DFT results

Ti3WCu4 (I4mm) | EAM (force field) | volume: 15 Å3/atom
BiSb5Te6 (P3m1), S substituting for Te (site 1 of 6), 1 in 18 | HSE06@PBE (remark: doubtful: the step to a band edge, which was taken from another method's bands, may not hold here) | computed energy gap between occupied and unoccupied states: 0.121 eV